We ran r2SCAN meta-GGA on Co3Si4 (C2/m) and found that its unscreened plasma frequency is 3.88 eV, its RMS Fermi velocity is 3.51 ×10⁵ m/s, its electrical resistivity times electron MFP is 12.5 ×10⁻¹⁶ Ω m², its minimum plasma frequency is 2.66 eV, its max. plasma freq. is 4.97 eV and its ρ0λ along the best axis is 7.85 ×10⁻¹⁶ Ω m².

We ran r2SCAN meta-GGA on FeRh₆B₃ (Cm, no. 8) and found that its iron 3d density of states at the Fermi energy per eV per iron atom is 0.68, its rhodium 4d density of states at the Fermi energy per eV per rhodium atom is 0.88 and its boron 2p density of states at the Fermi energy per eV per boron atom is 0.13.